DFT results

compound  symmetry  method  remark  theoretical bandgap energy [eV]  experimental value
CaYAlO4  Aem2, No. 39  r2SCAN  -  4.49  -
KSi3As2P  Pbam, No. 55  HSE06  -  2.25  -
MgBeSi2P4  I-4, No. 82  HSE06  -  1.97  -
Sm3Re2O9  P-1, No. 2  HSE06  4f levels left out  1.07  -
ScAlO3 perovskite  -  r²SCAN0  -  7.77  -
Ba3SbTe  P3m1, No. 156  HSE06  -  0.26  -
As2S7  Imm2, No. 44  G0W0 with spin-orbit coupling  -  2.83  -
Ag2GeBr4  Cm, No. 8  HSE06  -  2.08  -
BaSrCaH4Cl2  P4/nmm  an optimally tuned hybrid with spin-orbit coupling  -  3.78  -
Ba3Ca4H12Br2  P-6, No. 174  HSE06  -  4.09  -
RbMo2O4  C2/c, No. 15  HSE06  -  0.97  -
Ti2InPb  P4/mmm, No. 123  r2SCAN  -  0.00  -
RbGa3O5  Pmma, No. 51  HSE06  -  3.98  -
La8Mg4Ga2Ge2O23  P1, No. 1  r²SCAN+U  -  3.47  -
chalcopyrite BeSiAs2  -  an optimally tuned hybrid with spin-orbit coupling  -  1.71  -
chalcopyrite In0.5Ga0.5P  -  HSE06+D3  -  2.22  In0.5Ga0.5P (phase not stated): band gap 1.83 eV (p-type)